DFT results

According to transition-state theory on r2SCAN+rVV10, the reaction MoCl5 → MoCl4* + Cl* at a full inhibitor layer of butylphosphonic acid (bound by BuPO3H2 → PC4H10O3* + ½ H2; 5.4 per nm²), less one molecule per cell, on bare Cu(111) surface (10 Pa gas pressure, 1.48 nm² cell) (remark: not checked against measurements; each molecule is taken to wait as the bound ion; from a constrained structure, not a true saddle; the adsorbed precursor is ionized, so this holds only at about one per cell; the inhibitors move aside, over an unknown barrier; the product can fall back, so it assumes a further step that takes 1 s; the reference layer relaxed to a lower form; the top may be a constrained point on the way into the layer; with estimated vibrations) has a common logarithm of the net per-site reaction rate in s⁻¹ at 250 °C, competition from other reactions ignored of -0.1, a common logarithm of the net per-site reaction rate in s⁻¹ at 400 °C, competition from other reactions ignored of -0.7 and a common logarithm of the net per-site reaction rate in s⁻¹ at 550 °C, competition from other reactions ignored of -3.0.
At the transition-state theory on HSE06-D3(BJ)//r2SCAN+rVV10 level, the reaction O-H* + Ru(C6H6)(chd) → O-Ru(C6H6)(chd·H)* (Ru(C6H6)(chd) = (benzene)(1,3-cyclohexadiene)ruthenium) at a full inhibitor layer of bis(dimethylamino)dimethylsilane (bound by SiMe2(NMe2)2 + H* → SiC4H12N* + C2H7N; 0.7 per nm²) on SiOCH model surface of methylated a-SiO2 (2.8 Si-CH3/nm², 1.4 OH/nm²) (10 Pa gas pressure, 1.45 nm² cell) (remark: not checked against measurements; a spectator ligand has slipped on or left its metal; one patch of a glass that a learned potential made; the slab may have a lower form; with estimated vibrations) shows a common logarithm of the net per-site reaction rate in s⁻¹ at 150 °C, competition from other reactions ignored of -21.2, a common logarithm of the net per-site reaction rate in s⁻¹ at 250 °C, competition from other reactions ignored of -17.6 and a common logarithm of the net per-site reaction rate in s⁻¹ at 350 °C, competition from other reactions ignored of -15.8.
At the transition-state theory on rev-vdW-DF2//r2SCAN+rVV10 level, the reaction [C4H10O3P]H* + RuCp2 → [C4H10O3P]Ru(C5H5)* + CpH (RuCp2 = bis(cyclopentadienyl)ruthenium) at a full inhibitor layer of butylphosphonic acid (bound by BuPO3H2 → PC4H10O3* + ½ H2; 5.7 per nm²), less one molecule per cell, on bare Ru(0001) (1.57 nm² cell, gas at 10 Pa) (remark: not checked against measurements; from a constrained structure, not a true saddle; the final products' energy is unknown; the reference layer relaxed to a lower form; with estimated vibrations) shows a common logarithm of the net per-site reaction rate in s⁻¹ at 150 °C, competition from other reactions ignored of -35.6, a common logarithm of the net per-site reaction rate in s⁻¹ at 250 °C, competition from other reactions ignored of -28.8 and a common logarithm of the net per-site reaction rate in s⁻¹ at 350 °C, competition from other reactions ignored of -24.2.
At the transition-state theory on r2SCAN+rVV10 level, the reaction [C5H7O2]* + Ru(EtCp)2 → EtCp* + [C5H7O2]Ru(EtCp)* (Ru(EtCp)2 = bis(ethylcyclopentadienyl)ruthenium) at a full inhibitor layer of acetylacetone (enol) (bound by Hacac + OH* → C5H7O2* + H2O; 3.1 per nm²) on a-Ta2O5 (4.7 OH/nm²) (10 Pa gas pressure, 1.27 nm² cell) (remark: not checked against measurements; a higher saddle may lie on the way; crowded by its periodic images; from a constrained structure, not a true saddle; one patch of a glass that a learned potential made; the constraint may raise the top; the product can fall back, so it assumes a further step that takes 1 s; the slab has a lower form; with estimated vibrations) shows a common logarithm of the net per-site reaction rate in s⁻¹ at 150 °C, competition from other reactions ignored of -45.0, a common logarithm of the net per-site reaction rate in s⁻¹ at 250 °C, competition from other reactions ignored of -39.3 and a common logarithm of the net per-site reaction rate in s⁻¹ at 350 °C, competition from other reactions ignored of -35.5.
At the transition-state theory on HSE06-D3(BJ)//r2SCAN+rVV10 level, the reaction Hf(NEtMe)4 → HfC12H32N4(H)* (in which the surface's O-H bond parts, with what it took from the surface in brackets; Hf(NEtMe)4 = tetrakis(ethylmethylamido)hafnium) at a full inhibitor layer of butanethiol (bound by BuSH + OH* → C4H9S* + H2O; 3.3 per nm²), less one molecule per cell, on a-HfO2 (6.7 OH/nm²) (10 Pa gas pressure, 1.19 nm² cell) (remark: not checked against measurements; from a constrained structure, not a true saddle; one patch of a glass that a learned potential made; the product can fall back, so it assumes a further step that takes 1 s; with estimated vibrations) shows a common logarithm of the net per-site reaction rate in s⁻¹ at 150 °C, competition from other reactions ignored of -0.3, a common logarithm of the net per-site reaction rate in s⁻¹ at 250 °C, competition from other reactions ignored of -4.2 and a common logarithm of the net per-site reaction rate in s⁻¹ at 350 °C, competition from other reactions ignored of -6.7.
According to transition-state theory on r2SCAN+rVV10, the reaction Hf(NEtMe)4 → C12H31HfN4* + H* (by C-H scission; Hf(NEtMe)4 = tetrakis(ethylmethylamido)hafnium) at a full inhibitor layer of aniline (bound by aniline → C6H6N* + ½ H2; 2.0 per nm²) on bare W(110) surface (10 Pa gas pressure, 1.48 nm² cell) (remark: not checked against measurements; an unconfirmed saddle; assumes that the H is carried off; with estimated vibrations) has a common logarithm of the net per-site reaction rate in s⁻¹ at 150 °C, competition from other reactions ignored of 2.0, a common logarithm of the net per-site reaction rate in s⁻¹ at 250 °C, competition from other reactions ignored of 0.2 and a common logarithm of the net per-site reaction rate in s⁻¹ at 350 °C, competition from other reactions ignored of -1.0.
At the transition-state theory on rev-vdW-DF2//r2SCAN+rVV10 level, the reaction [C4H4N]* + MoO2Cl2 → Cl* + [C4H4N]MoO2Cl at a full inhibitor layer of pyrrole (bound by pyrrole + OH* → C4H4N* + H2O; 2.7 per nm²), less one molecule per cell, on a-Al2O3 (7.2 OH/nm²) (10 Pa gas pressure, 1.11 nm² cell) (remark: not checked against measurements; from a constrained structure, not a true saddle; one patch of a glass that a learned potential made; the slab has a lower form; with estimated vibrations) shows a common logarithm of the net per-site reaction rate in s⁻¹ at 250 °C, competition from other reactions ignored of -2.9, a common logarithm of the net per-site reaction rate in s⁻¹ at 400 °C, competition from other reactions ignored of -2.3 and a common logarithm of the net per-site reaction rate in s⁻¹ at 550 °C, competition from other reactions ignored of -1.9.
According to transition-state theory on rev-vdW-DF2//r2SCAN+rVV10, the reaction [C2H3O2]* + RuCp2 → C5H5* + [C2H3O2]Ru(C5H5) (RuCp2 = bis(cyclopentadienyl)ruthenium) at a full inhibitor layer of acetic acid (bound by AcOH + NH2* → C2H3O2* + NH3; 4.3 per nm²), less one molecule per cell, on amorphous Si3N4 with 4.3 NH2 and 4.3 NH per nm² (1.16 nm² cell, gas at 10 Pa) (remark: not checked against measurements; from a constrained structure, not a true saddle; its edge-sharing tetrahedra may be unusually reactive; one patch of a glass that a learned potential made; the final products' energy is unknown; the slab has a lower form; with estimated vibrations) has a common logarithm of the net per-site reaction rate in s⁻¹ at 150 °C, competition from other reactions ignored of -48.8, a common logarithm of the net per-site reaction rate in s⁻¹ at 250 °C, competition from other reactions ignored of -39.6 and a common logarithm of the net per-site reaction rate in s⁻¹ at 350 °C, competition from other reactions ignored of -33.3.
According to transition-state theory on r2SCAN+rVV10, the reaction O-H* + WF6 → O-WF5* + HF on Cu2O(100) with 5.6×10¹⁴ cm⁻² bridging OH (copper native oxide model) (10 Pa gas pressure, 1.43 nm² cell) (remark: this method missed its lab check on sticking probabilities) has a common logarithm of the net per-site reaction rate in s⁻¹ at 150 °C, competition from other reactions ignored of 2.5, a common logarithm of the net per-site reaction rate in s⁻¹ at 250 °C, competition from other reactions ignored of 2.0, a common logarithm of the net per-site reaction rate in s⁻¹ at 350 °C, competition from other reactions ignored of 1.7 and a common logarithm of the net per-site reaction rate in s⁻¹ at 450 °C, competition from other reactions ignored of 1.5.
According to transition-state theory on rev-vdW-DF2//r2SCAN+rVV10, the reaction O-H* + Ru(EtCp)(NC4H4) → O-Ru(EtCp)* + pyrrole (Ru(EtCp)(NC4H4) = (ethylcyclopentadienyl)(pyrrolyl)ruthenium) on amorphous WO3 with 4.1 OH per nm² (a model of tungsten's native oxide) (1.46 nm² cell, gas at 10 Pa) (remark: this method missed its lab check on sticking probabilities; one patch of a glass that a learned potential made) has a common logarithm of the net per-site reaction rate in s⁻¹ at 150 °C, competition from other reactions ignored of 4.2, a common logarithm of the net per-site reaction rate in s⁻¹ at 250 °C, competition from other reactions ignored of 4.1, a common logarithm of the net per-site reaction rate in s⁻¹ at 350 °C, competition from other reactions ignored of 3.9 and a common logarithm of the net per-site reaction rate in s⁻¹ at 450 °C, competition from other reactions ignored of 3.4.
According to transition-state theory on rev-vdW-DF2//r2SCAN+rVV10, the reaction phenol → OPh* + H* (by O-H scission, with the H going to the surface's N) on bare TiN(100) (1.16 nm² cell, gas at 10 Pa) (remark: this method missed its lab check on sticking probabilities; the product can fall back, so it assumes a further step that takes 1 s) has a common logarithm of the net per-site reaction rate in s⁻¹ at 150 °C, competition from other reactions ignored of -0.5, a common logarithm of the net per-site reaction rate in s⁻¹ at 250 °C, competition from other reactions ignored of -3.1, a common logarithm of the net per-site reaction rate in s⁻¹ at 350 °C, competition from other reactions ignored of -4.7 and a common logarithm of the net per-site reaction rate in s⁻¹ at 450 °C, competition from other reactions ignored of -5.9.
At the transition-state theory on optB88-vdW//r2SCAN+rVV10 level, the reaction N-H* + Hf(OtBu)4 → N-Hf(OtBu)3* + tBuOH (Hf(OtBu)4 = tetrakis(tert-butoxo)hafnium) on AlN(0001) with 3/4 ML NH2 and 1/4 ML NH3 on the top-layer Al atoms (10 Pa gas pressure, 1.00 nm² cell) (remark: r2SCAN+rVV10 missed its lab check on sticking probabilities; crowded by its periodic images; the polar slab has an unscreened field) shows a common logarithm of the net per-site reaction rate in s⁻¹ at 150 °C, competition from other reactions ignored of -5.1, a common logarithm of the net per-site reaction rate in s⁻¹ at 250 °C, competition from other reactions ignored of -4.4, a common logarithm of the net per-site reaction rate in s⁻¹ at 350 °C, competition from other reactions ignored of -4.9 and a common logarithm of the net per-site reaction rate in s⁻¹ at 450 °C, competition from other reactions ignored of -5.2.